Computed values

CH3 adsorbed on Ir(111) precovered with 2.9 PF3 per nm², 1.03 nm² cell | rev-vdW-DF2 | shortest C–Ir bond length between adsorbate and surface: 2.12 Å | r(C–H) within the adsorbate: 1.10 Å